According to DFT-r2SCAN, Hf1 Si1 Te1 in P4/nmm, no. 129 has a calculated density of 8.04 g/cm^3, a decomposition energy ΔEd (compound minus competing phases) of -9 meV per atom, an E_coh of 5.23 eV per atom and a DOS(EF) of 0.21 per eV per atom. Experimentally, it has a density of 8.47 g/cm³ (calculated from lattice parameters).

According to DFT-PBE, W9P in Pmm2 has a calculated density of 17.65 g/cm^3, a decomposition energy ΔEd (compound minus competing phases) of 33 meV per atom, an E_coh of 7.95 eV per atom and a DOS(EF) of 0.44 per eV per atom.

According to DFT-r2SCAN, Cs1 F5 Pd2 in Imma, no. 74 has a calculated density of 5.32 g/cm^3, a decomposition energy ΔEd (compound minus competing phases) of -23 meV per atom and an E_coh of 3.54 eV per atom.

At the r²SCAN+rVV10 level, Cd2 Mg1 Mn1 Te4 in Pnma, no. 62 shows a calculated density of 5.03 g/cm^3, a decomposition energy ΔEd (compound minus competing phases) of 32 meV per atom and an E_coh of 2.87 eV per atom.

At the DFT-r2SCAN level, Li2 N2 Si1 in I-42d, no. 122 shows a calculated density of 2.53 g/cm^3 and an E_coh of 4.60 eV per atom.

At the r²SCAN+U+rVV10 level, Co1 F1 O1 in Pmmn, no. 59 shows a calculated density of 4.92 g/cm^3.

At the DFT-r2SCAN level, Fe1 Ga1 Ru2 in P4/mmm, no. 123 shows a calculated density of 10.27 g/cm^3, a decomposition energy ΔEd (compound minus competing phases) of 50 meV per atom, an E_coh of 5.20 eV per atom and a DOS(EF) of 0.80 per eV per atom.

According to r²SCAN+rVV10, I5 Te8 Y7 in Cm, no. 8 has a calculated density of 4.71 g/cm^3, a decomposition energy ΔEd (compound minus competing phases) of 56 meV per atom and an E_coh of 4.49 eV per atom.

At the DFT-r2SCAN level, Li1 O4 Os1 in C2/m, no. 12 shows a calculated density of 6.70 g/cm^3, a decomposition energy ΔEd (compound minus competing phases) of 61 meV per atom and an E_coh of 4.83 eV per atom.

According to DFT-r2SCAN, GdNiGe in Pnma has a calculated density of 8.87 g/cm^3, a decomposition energy ΔEd (compound minus competing phases) of -25 meV per atom, an E_coh of 4.95 eV per atom and a DOS(EF) of 0.64 per eV per atom.

According to DFT-PBE, As5 S3 Zr4 in P4mm, no. 99 has a calculated density of 6.16 g/cm^3, a decomposition energy ΔEd (compound minus competing phases) of 62 meV per atom, an E_coh of 5.13 eV per atom and a DOS(EF) of 0.35 per eV per atom.

At the DFT-r2SCAN level, B1 Nb1 S1 in P-3m1, no. 164 shows a calculated density of 5.13 g/cm^3, an E_coh of 6.23 eV per atom and a DOS(EF) of 0.20 per eV per atom.

At the r²SCAN+U level, LiMnMo2O8 in C2/m shows a calculated density of 4.06 g/cm^3 and a decomposition energy ΔEd (compound minus competing phases) of 29 meV per atom.

According to DFT-r2SCAN, Cu2 F7 Na1 Sr1 in C2/c, no. 15 has a calculated density of 4.24 g/cm^3, a decomposition energy ΔEd (compound minus competing phases) of 33 meV per atom and an E_coh of 4.21 eV per atom.

At the DFT-r2SCAN level, Ba2 Sb2 Sr1 in P3m1, no. 156 shows a calculated density of 4.68 g/cm^3, a decomposition energy ΔEd (compound minus competing phases) of 28 meV per atom and an E_coh of 3.45 eV per atom.

According to DFT-r2SCAN, H2 Na1 Si1 in P-3m1, no. 164 has a calculated density of 1.19 g/cm^3, a decomposition energy ΔEd (compound minus competing phases) of 71 meV per atom and an E_coh of 2.68 eV per atom.

According to DFT-r2SCAN, Au1 Rb1 Te1 in Pmma, no. 51 has a calculated density of 6.12 g/cm^3 and an E_coh of 2.94 eV per atom.

At the DFT-r2SCAN level, As1 Co3 Gd2 in R-3m, no. 166 shows a calculated density of 9.00 g/cm^3, a decomposition energy ΔEd (compound minus competing phases) of 280 meV per atom, an E_coh of 4.54 eV per atom and a DOS(EF) of 0.26 per eV per atom.

At the DFT-r2SCAN level, Bi2 Cs2 La1 Li1 in Ibam, no. 72 (spin polarization neglected) shows a calculated density of 5.13 g/cm^3 and an E_coh of 2.68 eV per atom.

At the r²SCAN+rVV10 level, Al1 Cl4 In1 in Pnna, no. 52 shows a calculated density of 2.77 g/cm^3 and an E_coh of 3.55 eV per atom.

At the DFT-r2SCAN level, Cs2AgSbI6 in Fm-3m (no spin) shows a calculated density of 4.79 g/cm^3 and an E_coh of 2.39 eV per atom.

At the DFT-r2SCAN level, B3 C1 Li1 in P4/mbm, no. 127 shows a calculated density of 1.95 g/cm^3, a decomposition energy ΔEd (compound minus competing phases) of 120 meV per atom, an E_coh of 5.77 eV per atom and a DOS(EF) of 0.00 per eV per atom.

According to r²SCAN+U, F2 Fe1 O4 Rb2 S1 in P21, no. 4 has a calculated density of 3.42 g/cm^3 and a decomposition energy ΔEd (compound minus competing phases) of 40 meV per atom.

According to DFT-PBE, Bi2 F4 O2 Sn1 in Cmcm, no. 63 has a calculated density of 7.02 g/cm^3, a decomposition energy ΔEd (compound minus competing phases) of 40 meV per atom and an E_coh of 4.06 eV per atom.